Computed values

wurtzite GaN (P63mc), S on N's site next to interstitial F, charge 0, Cs symmetry, local vibrational mode: the highest of 7, mostly of atoms other than the defect's F
functional: DFT-r2SCAN
harmonic vibrational frequency: 790 cm-1

Si2CN4 (Aea2), interstitial K
functional: DFT-HSE06
remark: this charge state isn't settled
shortest K–N bond length, q = -1: 2.58 Å
shortest K–N bond length, q = -3: 2.67 Å

zinc at the Σ3 (112)[1-10] symmetric tilt grain boundary in fcc iridium, one segregated atom for every 0.72 nm² of boundary
functional: RPBE
remark: the same calculation in r2SCAN missed its lab check
solute binding energy at the most stable site relative to a substitutional site in bulk Ir, negative if bound: -0.14 eV

Si vacancy with added H near the interface of pseudomorphic Si0.75Ge0.25 on Si(001), distance from interface 1 into the Si: 3.4 Å
functional: DFT-HSE06
remark: one site in one model; shallow levels aren't counted
stable charge state at the VBM of Si0.75Ge0.25: 0.00 e
q (E_F at Si0.75Ge0.25 CBM): -1 e

pristine (101) face of TiO2 in the anatase structure, ordered monolayer of the carboxylic acid C12H24O3 (R-COOH → RCOO* + H*, R = 11-hydroxyundecyl, H* on a surface anion), areal density 3.45 nm⁻², 2-molecule supercell
functional: rev-vdW-DF2
number of gauche defects in the tails: 0 per cell
average number of bonds to the surface: 1.5 per molecule
mean molecule–substrate oxygen–titanium bond distance: 2.04 Å

gaseous GaEt3, name: triethylgallium (TEGa)
functional: binary-encounter-Bethe (BEB) theory on G0W0 levels//ωB97X-D3(BJ)
remark: this method missed its lab check
peak electron-impact TICS: 21.9 Å²

an O vacancy near the interface of amorphous Al2O3 on monolayer WSe2, 2.1 Å into the amorphous Al2O3 from interface 1, at a site bonded to 3 Al
functional: HSE06+D3(BJ)
remark: one site in one model; not converged with the cell's size; a lower structure may be missing; this method missed its lab check
effective electron correlation energy, U_eff, of the defect in charge state +1: -0.83 eV

alpha-quartz SiO2 (P3221, trigonal), H–P defect pair (H_i–P_Si), spin state with total moment 0 μB for defect charge 0 and 1 μB for defect charge -1
functional: DFT-r2SCAN
remark: one charge is never the lowest (negative U); this method missed its lab check
(0/-1) charge transition level above the VBM: 6.31 eV
(0/-1) charge transition level below the CBM: 0.30 eV

substitutional indium (In_Hf) near the interface in an amorphous HfO2-on-InGa3Zn2O8 stack, both layers amorphous, layer: amorphous HfO2, distance from interface 2: 1.4 Å, bonded atoms: 6 O
functional: HISS
remark: one site in one model; shallow levels aren't counted
stable charge state q at E_F = E_V (amorphous InGa3Zn2O8): 1 e
stable charge state with the Fermi level at the conduction band minimum of a-InGa3Zn2O8: -1 e

w-AlN, Sc–Mg defect pair (ScAl–MgAl), charge 0, spin 1/2, about Cs symmetry, nucleus: Sc with 4 N at 2.04 to 2.05 Å, part of the defect, 4.98 Å from the atom with the most spin
functional: PBEsol on HSE06 geometries
remark: transition-metal guests' couplings missed their lab check
Fermi contact hyperfine coupling of ⁴⁵Sc: 12.1 MHz
anisotropic hyperfine constant b of ⁴⁵Sc (A∥ = a + 2b): 3.46 MHz

hafnon (HfSiO4), Ti–B defect pair (TiHf–BSi), charge -1, C2v symmetry, local vibrational mode: the highest of 4, in a phonon gap
functional: RPBE at r2SCAN's lattice
remark: its lab check passed, but had no case like this
harmonic vibrational frequency: 832 cm-1

Re_3/hydroxylated α-Al2O3(0001) with 15.3 μ-OH per nm², unreacted adsorbed state
functional: r2SCAN+rVV10
remark: this method missed its lab check; may include a change of the surface itself; the flat form isn't level
heaped or upright minus flat-lying energy difference: -0.83 eV

clean Ru(0001) surface, band of the Ni-C stretch of C bonded to Ni and O (one mode per cell) at the reacting site after the step Ni(CO)4 → Ni(CO)3* + CO*, in-plane cell area of 1.0 nm²
functional: rev-vdW-DF2
remark: the product may have lower forms
average interatomic distance in the bonds that stretch: 1.775 Å

interstitial O near the interface of amorphous HfO2 on amorphous Al2O3, 1.9 Å into the amorphous Al2O3 from interface 1, bonded to 1 Al + 2 Hf at charge +2, bonded to 2 Al + 1 Hf at charge -2, Fermi level at the VBM of amorphous HfO2, against O2 molecules
functional: HISS
remark: one site in one model; not checked against measurements
E_f (q = 0): 0.18 eV

clean Cu(111) surface, band of the symmetric Mo-Cl stretch of Cl bonded to Cu and Mo (one mode per cell) at the reacting site after the step MoO2Cl2 → MoOCl2* + O*, in-plane cell area of 0.9 nm²
functional: r2SCAN+rVV10
remark: the product may have lower forms
average interatomic distance in the bonds that stretch: 2.316 Å
Cartesian spring constant between the bonded atoms along the internuclear axis: 10.3 eV/Å²

zincblende GaAs (F-43m, cubic), Mo dopant on a Ga site (MoGa), spin state with total moment 2 μB for defect charge +1 and 1 μB for defect charge 0
functional: DD-r2SCAN
remark: the spin is unsure; such values missed their lab check
PL FWHM (0 K, electron capture, initial charge +1): 0.10 eV
FWHM at 0 K of the luminescence from hole capture by a centre of charge 0: 0.09 eV

amorphous phase of In-Ga-Zn-O with 1:2:1 cation stoichiometry, O atom (bonded to 1 In and 2 Ga; 3.06 Å from the defect) at interstitial H (charge -1; as a hydroxyl; nearest metals In at 2.6 Å, In at 2.6 Å, Ga at 2.7 Å, Ga at 2.8 Å and Ga at 3.0 Å)
functional: HSE06 on r2SCAN geometries
remark: such values missed their lab check; a learned potential made the glass; metals trap two of the electrons, and in HSE06 such forms are almost never as stable as charge +1; includes a lasting rearrangement of the glass
¹⁷O quadrupolar coupling constant C_Q: 4.14 MHz

amorphous In-Ga-Zn oxide (In:Ga:Zn = 2:1:3), In atom (bonded to 5 O; 3.96 Å from the defect) at an O vacancy holding one H (charge +1; as H on metal; the missing O was bonded to 2 In, 1 Ga and 1 Zn; nearest metals Ga at 1.7 Å, In at 2.2 Å, In at 2.5 Å, Zn at 2.5 Å and Ga at 3.2 Å)
functional: DFT-r2SCAN
remark: not checked against measurements; a learned potential made the glass; without the cell's charged background, about 0.2 eV higher per unit of positive charge; with the core hole its sign may differ
initial-state In 1s core-level shift (CLS) from the mean In binding energy in the defect-free film: 0.14 eV
In 1s binding energy shift without final-state effects, relative to the same atom in the absence of the defect: 0.10 eV

monolayer CuBiP2Se6 in the CuInP2S6 structure, dipole-up state, relaxation started from a polar geometry
functional: r2SCAN+rVV10
remark: not checked against measurements; another form is lower than the polar one
valence-band maximum (VBM) aligned to the vacuum above the slab (at a fraction 0.50 of the Γ→M line): -5.690 eV
Γ-point CB edge position vs. top vacuum level: -3.988 eV

rutile GeO2, vacancy–Si defect pair (VGe–SiGe), charge -3, spin 1/2, about C1 symmetry, nucleus: Ge with 6 O at 1.86 to 1.91 Å, 4.37 Å from the atom with the most spin
functional: r2SCAN on HSE06 geometries
nuclear quadrupole coupling constant C_Q of ⁷³Ge: 16.0 MHz
Voronoi spin population of the atom: 0.000 electrons

amorphous phase of In-Ga-Zn-O with 4:1:1 cation stoichiometry, O atom (bonded to 4 In; 3.44 Å from the defect) at an O vacancy (charge 0; the missing O was bonded to 3 In and 2 Zn; nearest metals In at 1.5 Å, In at 2.3 Å, In at 2.4 Å, Zn at 2.4 Å and Zn at 2.5 Å)
functional: DFT-r2SCAN
remark: not checked against measurements; a learned potential made the glass; with the core hole its sign may differ
initial-state O 1s core-level shift (CLS) from the mean O binding energy in the defect-free film: -0.04 eV
O 1s binding energy shift without final-state effects, relative to the same atom in the absence of the defect: 0.12 eV

vitreous MgAl2O4, one He atom, most stable site in a single supercell, center 2.4 Å from the nearest unperturbed host atom, shortest guest–host distance d(He–O) = 2.46 Å
functional: r2SCAN+rVV10
remark: not checked against measurements; a learned potential made the glass
incorporation energy E_inc (free-gas reference, negative means bound): 0.27 eV
ZPE term in the dissolution energy: 0.06 eV

Sc (P63/mmc, hexagonal), (11-20) face, 16.7 Å thick slab, relaxed (1×1) surface cell, cleaved between planes 1.67 Å apart, topmost Sc atom
functional: DFT-r2SCAN
remark: a lower, probably false magnetic state was set aside
z − z_bulk (z along the outward surface normal): -0.06 Å
lateral displacement relative to the bulk-terminated position: 0.09 Å
minimum Sc-Sc distance: 3.175 Å

ordered In0.25Al0.75P (P-43m, cubic), Rh dopant on an Al site (RhAl), chemically ordered alloy
functional: DD-RSH-CAM
zero-phonon energy for electron capture at a centre of charge +1: 1.81 eV
E_rel (e⁻ capture at q = +1): 0.17 eV
mean phonon energy ħω for electron capture at q = +1: 34 meV
lower bound on the Huang–Rhys factor S for electron capture in charge state +1: 5.1
classical barrier height E_b for radiationless electron capture at defect charge +1: 3.88 eV
peak photon energy emitted if electron capture by the +1 charge state is radiative: 1.64 eV